With detailed balance with unit sticking on r2SCAN+rVV10//rev-vdW-DF2, we obtain for SiCl4 adsorbed on CoSi2(110) exposing both Co and Si atoms (remark: the same calculation in rev-vdW-DF2 missed its lab check on binding energies) a log10 of the thermal desorption rate constant k_des in s⁻¹ at 200 °C of 10.9, a log10 of the thermal desorption rate constant k_des in s⁻¹ at 300 °C of 11.6 and a log10 of the thermal desorption rate constant k_des in s⁻¹ at 400 °C of 12.1.

Calculations on CH3CH2OH adsorbed on Ru(0001) with detailed balance with unit sticking on rev-vdW-DF2 (remark: this method missed its lab check on binding energies) yield a log10 of the thermal desorption rate constant k_des in s⁻¹ at 200 °C of 8.0, a log10 of the thermal desorption rate constant k_des in s⁻¹ at 300 °C of 9.4 and a log10 of the thermal desorption rate constant k_des in s⁻¹ at 400 °C of 10.3.

Calculations on Ni(CO)4 on the (111) surface of nickel with detailed balance with unit sticking on r2SCAN+rVV10//rev-vdW-DF2 (remark: the same calculation in rev-vdW-DF2 missed its lab check on binding energies; some starts fell apart, so it may be short-lived) yield a log10 of the thermal desorption rate constant k_des in s⁻¹ at 200 °C of -15.1, a log10 of the thermal desorption rate constant k_des in s⁻¹ at 300 °C of -9.6 and a log10 of the thermal desorption rate constant k_des in s⁻¹ at 400 °C of -5.7.

With detailed balance with unit sticking on rev-vdW-DF2, we obtain for RhF6 adsorbed on Si-terminated MnP-type RhSi(011) (axes b < a < c) (remark: this method missed its lab check on binding energies) a log10 of the thermal desorption rate constant k_des in s⁻¹ at 200 °C of -50.5, a log10 of the thermal desorption rate constant k_des in s⁻¹ at 300 °C of -39.0 and a log10 of the thermal desorption rate constant k_des in s⁻¹ at 400 °C of -31.0.

Calculations on CH3 on the (211) surface of iridium with detailed balance with unit sticking on optB88-vdW//rev-vdW-DF2 (remark: the same calculation in rev-vdW-DF2 missed its lab check on binding energies) yield a log10 of the thermal desorption rate constant k_des in s⁻¹ at 200 °C of -10.4, a log10 of the thermal desorption rate constant k_des in s⁻¹ at 300 °C of -5.7 and a log10 of the thermal desorption rate constant k_des in s⁻¹ at 400 °C of -2.5.

Calculations on MoOBr2 adsorbed on Mo(111) with detailed balance with unit sticking on r2SCAN+rVV10//rev-vdW-DF2 (remark: the same calculation in rev-vdW-DF2 missed its lab check on binding energies) yield a log10 of the thermal desorption rate constant k_des in s⁻¹ at 200 °C of -54.4, a log10 of the thermal desorption rate constant k_des in s⁻¹ at 300 °C of -41.7 and a log10 of the thermal desorption rate constant k_des in s⁻¹ at 400 °C of -32.7.

Calculations on NCCHO on the (111) surface of copper with detailed balance with unit sticking on optB88-vdW//rev-vdW-DF2 (remark: the same calculation in rev-vdW-DF2 missed its lab check on binding energies) yield a log10 of the thermal desorption rate constant k_des in s⁻¹ at 200 °C of 10.2, a log10 of the thermal desorption rate constant k_des in s⁻¹ at 300 °C of 11.3 and a log10 of the thermal desorption rate constant k_des in s⁻¹ at 400 °C of 12.1.

Calculations on atomic Cl adsorbate/HfN(100) (mixed Hf/N termination) with detailed balance with unit sticking on RPBE//rev-vdW-DF2 (remark: the same calculation in rev-vdW-DF2 missed its lab check on binding energies; the program warned about an electronic state) yield a log10 of the thermal desorption rate constant k_des in s⁻¹ at 200 °C of -33.2, a log10 of the thermal desorption rate constant k_des in s⁻¹ at 300 °C of -25.0 and a log10 of the thermal desorption rate constant k_des in s⁻¹ at 400 °C of -19.2.

With detailed balance with unit sticking on optB88-vdW//rev-vdW-DF2, we obtain for SiClF3 adsorbed on Si-terminated t-WSi2(112) (remark: the same calculation in rev-vdW-DF2 missed its lab check on binding energies) a log10 of the thermal desorption rate constant k_des in s⁻¹ at 200 °C of 12.4, a log10 of the thermal desorption rate constant k_des in s⁻¹ at 300 °C of 12.9 and a log10 of the thermal desorption rate constant k_des in s⁻¹ at 400 °C of 13.2.

With detailed balance with unit sticking on rev-vdW-DF2, we obtain for NH3 on N-terminated ε-TaN(10-11) (remark: this method missed its lab check on binding energies) a log10 of the thermal desorption rate constant k_des in s⁻¹ at 200 °C of -1.3, a log10 of the thermal desorption rate constant k_des in s⁻¹ at 300 °C of 1.6 and a log10 of the thermal desorption rate constant k_des in s⁻¹ at 400 °C of 3.6.

Calculations on NO adsorbed on Al-terminated RuAl(100) with detailed balance with unit sticking on optB88-vdW//rev-vdW-DF2 (remark: the same calculation in rev-vdW-DF2 missed its lab check on binding energies) yield a log10 of the thermal desorption rate constant k_des in s⁻¹ at 200 °C of -18.6, a log10 of the thermal desorption rate constant k_des in s⁻¹ at 300 °C of -12.4 and a log10 of the thermal desorption rate constant k_des in s⁻¹ at 400 °C of -8.0.

With detailed balance with unit sticking on optB88-vdW//rev-vdW-DF2, we obtain for CO2 on Al-terminated Al3Ta(110) (remark: the same calculation in rev-vdW-DF2 missed its lab check on binding energies) a log10 of the thermal desorption rate constant k_des in s⁻¹ at 200 °C of 5.7, a log10 of the thermal desorption rate constant k_des in s⁻¹ at 300 °C of 7.6 and a log10 of the thermal desorption rate constant k_des in s⁻¹ at 400 °C of 8.9.

Calculations on SiBr2 on Si-terminated Mo5Si3(110) with detailed balance with unit sticking on rev-vdW-DF2 (remark: this method missed its lab check on binding energies) yield a log10 of the thermal desorption rate constant k_des in s⁻¹ at 200 °C of -10.1, a log10 of the thermal desorption rate constant k_des in s⁻¹ at 300 °C of -5.4 and a log10 of the thermal desorption rate constant k_des in s⁻¹ at 400 °C of -2.1.

Calculations on SiHBr3/C54-TiSi2(131) (Si/Ti-terminated, axis convention a < b < c) with detailed balance with unit sticking on rev-vdW-DF2 (remark: this method missed its lab check on binding energies; some starts fell apart, so it may be short-lived) yield a log10 of the thermal desorption rate constant k_des in s⁻¹ at 200 °C of 3.9, a log10 of the thermal desorption rate constant k_des in s⁻¹ at 300 °C of 6.0 and a log10 of the thermal desorption rate constant k_des in s⁻¹ at 400 °C of 7.5.

Calculations on Ni(Me-amd)2 adsorbed on Si-terminated NiSi2(111) (Me-amd: N,N'-dimethylacetamidinate) with detailed balance with unit sticking on RPBE//rev-vdW-DF2 (remark: the same calculation in rev-vdW-DF2 missed its lab check on binding energies) yield a log10 of the thermal desorption rate constant k_des in s⁻¹ at 200 °C of 2.5, a log10 of the thermal desorption rate constant k_des in s⁻¹ at 300 °C of 5.7 and a log10 of the thermal desorption rate constant k_des in s⁻¹ at 400 °C of 8.0.

Calculations on Al(EtCp) adsorbed on Al/Ni-terminated NiAl(110) with detailed balance with unit sticking on optB88-vdW//rev-vdW-DF2 (remark: the same calculation in rev-vdW-DF2 missed its lab check on binding energies) yield a log10 of the thermal desorption rate constant k_des in s⁻¹ at 200 °C of -8.1, a log10 of the thermal desorption rate constant k_des in s⁻¹ at 300 °C of -3.6 and a log10 of the thermal desorption rate constant k_des in s⁻¹ at 400 °C of -0.5.

With detailed balance with unit sticking on RPBE//rev-vdW-DF2, we obtain for Al(EtCp)I2 adsorbed on Al/Co-terminated CoAl(110) (remark: the same calculation in rev-vdW-DF2 missed its lab check on binding energies; a bond is so stretched that an adsorbate may be little more than its pieces; some starts fell apart, so it may be short-lived) a log10 of the thermal desorption rate constant k_des in s⁻¹ at 200 °C of 1.6, a log10 of the thermal desorption rate constant k_des in s⁻¹ at 300 °C of 4.7 and a log10 of the thermal desorption rate constant k_des in s⁻¹ at 400 °C of 6.9.

With detailed balance with unit sticking on RPBE//rev-vdW-DF2, we obtain for Mo/N-terminated β-Mo2N(001) with adsorbed Mo(CO)6 (remark: the same calculation in rev-vdW-DF2 missed its lab check on binding energies) a log10 of the thermal desorption rate constant k_des in s⁻¹ at 200 °C of 9.7, a log10 of the thermal desorption rate constant k_des in s⁻¹ at 300 °C of 11.5 and a log10 of the thermal desorption rate constant k_des in s⁻¹ at 400 °C of 12.6.

Calculations on MoO2Cl2 on Si-terminated Mo3Si(110) with detailed balance with unit sticking on RPBE//rev-vdW-DF2 (remark: the same calculation in rev-vdW-DF2 missed its lab check on binding energies) yield a log10 of the thermal desorption rate constant k_des in s⁻¹ at 200 °C of 8.9, a log10 of the thermal desorption rate constant k_des in s⁻¹ at 300 °C of 10.6 and a log10 of the thermal desorption rate constant k_des in s⁻¹ at 400 °C of 11.7.

Calculations on adsorbed SiH2Cl2 on Ni–Si-terminated NiSi(010) (lattice constants ordered b < a < c) with detailed balance with unit sticking on rev-vdW-DF2 (remark: this method missed its lab check on binding energies) yield a log10 of the thermal desorption rate constant k_des in s⁻¹ at 200 °C of 6.9, a log10 of the thermal desorption rate constant k_des in s⁻¹ at 300 °C of 8.6 and a log10 of the thermal desorption rate constant k_des in s⁻¹ at 400 °C of 9.8.

Calculations on AlH2Cl adsorbed on RhAl(110) exposing both Al and Rh atoms with detailed balance with unit sticking on r2SCAN+rVV10//rev-vdW-DF2 (remark: the same calculation in rev-vdW-DF2 missed its lab check on binding energies) yield a log10 of the thermal desorption rate constant k_des in s⁻¹ at 200 °C of -22.1, a log10 of the thermal desorption rate constant k_des in s⁻¹ at 300 °C of -15.5 and a log10 of the thermal desorption rate constant k_des in s⁻¹ at 400 °C of -10.9.

With detailed balance with unit sticking on rev-vdW-DF2, we obtain for PtCl2(CO)2/PtSi(011), Si-terminated, axes b < a < c (remark: this method missed its lab check on binding energies; a pose with a barely broken bond is lower; some starts fell apart, so it may be short-lived) a log10 of the thermal desorption rate constant k_des in s⁻¹ at 200 °C of -1.2, a log10 of the thermal desorption rate constant k_des in s⁻¹ at 300 °C of 1.9 and a log10 of the thermal desorption rate constant k_des in s⁻¹ at 400 °C of 4.1.

Calculations on cyclo[CH2CH2CH2CH2CH2] adsorbed on Si-terminated IrSi(011) (axes b < a < c) with detailed balance with unit sticking on rev-vdW-DF2 (remark: this method missed its lab check on binding energies) yield a log10 of the thermal desorption rate constant k_des in s⁻¹ at 200 °C of 11.1, a log10 of the thermal desorption rate constant k_des in s⁻¹ at 300 °C of 11.9 and a log10 of the thermal desorption rate constant k_des in s⁻¹ at 400 °C of 12.4.

Calculations on RhCl(PF3)2 on the (111) surface of rhodium with detailed balance with unit sticking on r2SCAN+rVV10//rev-vdW-DF2 (remark: the same calculation in rev-vdW-DF2 missed its lab check on binding energies; the slab's lower magnetic state isn't used) yield a log10 of the thermal desorption rate constant k_des in s⁻¹ at 200 °C of -22.2, a log10 of the thermal desorption rate constant k_des in s⁻¹ at 300 °C of -15.1 and a log10 of the thermal desorption rate constant k_des in s⁻¹ at 400 °C of -10.2.

Calculations on C2H4 adsorbed on Mo/Si-terminated tetragonal MoSi2(110) with detailed balance with unit sticking on r2SCAN+rVV10//rev-vdW-DF2 (remark: the same calculation in rev-vdW-DF2 missed its lab check on binding energies) yield a log10 of the thermal desorption rate constant k_des in s⁻¹ at 200 °C of 2.3, a log10 of the thermal desorption rate constant k_des in s⁻¹ at 300 °C of 4.9 and a log10 of the thermal desorption rate constant k_des in s⁻¹ at 400 °C of 6.8.

With detailed balance with unit sticking on r2SCAN+rVV10//rev-vdW-DF2, we obtain for AlH2I/θ-CuAl2(001) (Al-terminated) (remark: the same calculation in rev-vdW-DF2 missed its lab check on binding energies) a log10 of the thermal desorption rate constant k_des in s⁻¹ at 200 °C of -4.6, a log10 of the thermal desorption rate constant k_des in s⁻¹ at 300 °C of -0.8 and a log10 of the thermal desorption rate constant k_des in s⁻¹ at 400 °C of 1.8.

Calculations on CpH adsorbed on Al/Sc-terminated Al3Sc(111) with detailed balance with unit sticking on r2SCAN+rVV10//rev-vdW-DF2 (remark: the same calculation in rev-vdW-DF2 missed its lab check on binding energies) yield a log10 of the thermal desorption rate constant k_des in s⁻¹ at 200 °C of 4.3, a log10 of the thermal desorption rate constant k_des in s⁻¹ at 300 °C of 6.6 and a log10 of the thermal desorption rate constant k_des in s⁻¹ at 400 °C of 8.2.

With detailed balance with unit sticking on RPBE//rev-vdW-DF2, we obtain for CH3NH2 adsorbed on the Si-terminated HfSi(210) surface (b < c < a) (remark: the same calculation in rev-vdW-DF2 missed its lab check on binding energies) a log10 of the thermal desorption rate constant k_des in s⁻¹ at 200 °C of 7.6, a log10 of the thermal desorption rate constant k_des in s⁻¹ at 300 °C of 9.1 and a log10 of the thermal desorption rate constant k_des in s⁻¹ at 400 °C of 10.1.

Calculations on Al(N(CH3)2)(C2H5)2* on Al-terminated Al3Ti(110) with detailed balance with unit sticking on rev-vdW-DF2 (remark: this method missed its lab check on binding energies; some starts fell apart, so it may be short-lived) yield a log10 of the thermal desorption rate constant k_des in s⁻¹ at 200 °C of 0.2, a log10 of the thermal desorption rate constant k_des in s⁻¹ at 300 °C of 3.5 and a log10 of the thermal desorption rate constant k_des in s⁻¹ at 400 °C of 5.8.

Calculations on atomic F adsorbed on W(110) with detailed balance with unit sticking on r2SCAN+rVV10//rev-vdW-DF2 (remark: the same calculation in rev-vdW-DF2 missed its lab check on binding energies) yield a log10 of the thermal desorption rate constant k_des in s⁻¹ at 200 °C of -38.3, a log10 of the thermal desorption rate constant k_des in s⁻¹ at 300 °C of -29.1 and a log10 of the thermal desorption rate constant k_des in s⁻¹ at 400 °C of -22.7.

Calculations on AlCl3 adsorbed on IrAl(110) exposing both Al and Ir atoms with detailed balance with unit sticking on rev-vdW-DF2 (remark: this method missed its lab check on binding energies) yield a log10 of the thermal desorption rate constant k_des in s⁻¹ at 200 °C of -4.7, a log10 of the thermal desorption rate constant k_des in s⁻¹ at 300 °C of -1.1 and a log10 of the thermal desorption rate constant k_des in s⁻¹ at 400 °C of 1.5.